Calculated properties

Crystal & Symmetry & Case & Functional & Remark & Result \\
\hline
ordered Sn0.2Ge0.8Se0.2Te0.8 & Cm, No. 8 & neutral tellurium monovacancy (VTe) (site 4 of 4), supercell of 30 atoms & PBEsol & - & net spin magnetization integrated over the cell 0.000 Bohr magnetons; maximum local spin moment 0.000 Bohr magnetons \\
Y2Sc5N7 & R-3m, No. 166 & neutral scandium monovacancy (VSc) (site 3 of 3), supercell of 42 atoms & PBEsol & doubtful: the moment doesn't fit the electron count, so bands are partly filled on this k-mesh & net spin magnetization integrated over the cell 1.73 Bohr magnetons; maximum local spin moment 0.163 Bohr magnetons \\
YAlO3 (yttrium orthoaluminate) & R32, No. 155 & hafnium substituting for yttrium (HfY), 1 in every 8 substituted & revPBE & - & net spin magnetization integrated over the cell 1 Bohr magnetons; maximum local spin moment 0.375 Bohr magnetons \\
CsRbFCl & P4mm, No. 99 & neutral chlorine monovacancy (VCl), supercell of 32 atoms & LDA & doubtful & net spin magnetization integrated over the cell 0.000 Bohr magnetons; maximum local spin moment 0.000 Bohr magnetons \\
β-Li3PO4 & Pmn21 & Sn substituting for P, 1 in 4 & PBE & - & net spin magnetization integrated over the cell 0.999 Bohr magnetons; maximum local spin moment 0.130 Bohr magnetons \\
InGa3Al2N6 & P3m1, No. 156 & neutral nitrogen monovacancy (VN) (site 4 of 6), supercell of 36 atoms & PW91 & doubtful & net spin magnetization integrated over the cell 1 Bohr magnetons \\
TaNb2VO10 & Pm, No. 6 & nitrogen substituting for oxygen (N(O)) (site 3 of 10), doped with 5% nitrogen & LDA & doubtful: the moment doesn't fit the electron count, so bands are partly filled on this k-mesh & net spin magnetization integrated over the cell 0.543 Bohr magnetons; maximum local spin moment 0.207 Bohr magnetons \\
Cd3Zn3S4Se2 & P3m1, No. 156 & aluminum substituting for cadmium (AlCd) (site 2 of 3), 1 in every 9 substituted & LDA & doubtful & net spin magnetization integrated over the cell 0.000 Bohr magnetons; maximum local spin moment 0.000 Bohr magnetons \\
Mg2AsI & P3m1, No. 156 & neutral magnesium monovacancy (VMg) (4-fold site), biaxially strained by -0.75% in the (0001) plane (ordered-cell indices), supercell of 36 atoms & r²SCAN & doubtful: the moment doesn't fit the electron count, so bands are partly filled on this k-mesh & net spin magnetization integrated over the cell 1 Bohr magnetons; maximum local spin moment 0.384 Bohr magnetons \\
LaYSc2O6 & R3, No. 146 & neutral scandium monovacancy (VSc) (site 1 of 2), supercell of 30 atoms & PBEsol & - & net spin magnetization integrated over the cell 2.999 Bohr magnetons; maximum local spin moment 0.457 Bohr magnetons \\
NaBaSrO6Cl & F-43m, No. 216 & calcium substituting for sodium (CaNa), 1 in every 4 substituted & PBEsol & doubtful & net spin magnetization integrated over the cell 0.394 Bohr magnetons; maximum local spin moment 0.029 Bohr magnetons \\
Mg2ZrO4 & Imma, No. 74 & lanthanum substituting for zirconium (LaZr), 1 in every 4 substituted & PBEsol & doubtful: the moment doesn't fit the electron count, so bands are partly filled on this k-mesh & net spin magnetization integrated over the cell 0.853 Bohr magnetons; maximum local spin moment 0.272 Bohr magnetons \\